Simulation summary

At the LDA level, the TlSe-type TlInTe2(101) surface (8.1 Å film) (remark: doubtful: it includes the strain energy of another functional's geometry) shows an E_surf of 0.5 J/m2.
According to HSE06, a neutral Hf vacancy defect in cubic ordered Hf0.5Zr0.5Cr2 (#216) (24-atom cell) has an electronic DOS in a window of about ±0.4 eV centered on the Fermi energy of 0.845 states/eV per atom.